Computed values

| compound | symmetry | system | method | remark | result |
|---|---|---|---|---|---|
| Ag | Im-3m | - | r²SCAN-L | - | electronic density of states near the Fermi level (within about 0.2 eV) 0.281 states/eV per atom; average electron speed at the Fermi level 14.03 10⁵ m/s |
| V3CrC2N2 | #187 | - | rMGGAC | doubtful: the run may have ended in a false, metastable or unconverged electronic or spin state | electronic density of states near the Fermi level (within about 0.2 eV) 0.609 states/eV per atom; spin polarization ratio near the Fermi energy -21.13 %; maximum site-projected spin moment 0.436 μ_B |
| LaIrPdSb2 | P4/nmm | -4.5% uniaxial strain along [001] | HSE | - | electronic density of states near the Fermi level (within about 0.2 eV) 0.337 states/eV per atom |
| Rh2CaO6 | #162 | lattice parameters set to SrRh2O6 values | r²SCAN | doubtful: the average over energy may be far from the value at the Fermi level itself, and can even change the other way | electronic density of states near the Fermi level (within about 0.2 eV) 0.515 states/eV per atom |